Within PBEsol (partly with r²SCAN force constants) + T-matrix and Boltzmann transport, Be on Ga's site in ZnInGaO4 (R3m) (ordered model, charge -1, no free-carrier scattering, 1e20 defects/cm³) (remark: the same calculation in r2SCAN missed its lab check on dopants that give free carriers; the defect's scattering is probably a little low; the real, disordered material conducts heat much less well) is found to have a lattice thermal conductivity at 300 K (perpendicular to c) of 21.3 W/(m K) and a lattice thermal conductivity at 300 K (along c) of 16.7 W/(m K).